At the PBE level, ScTaO4 in Cmmm, orthorhombic shows a calculated band gap of 2.62 eV.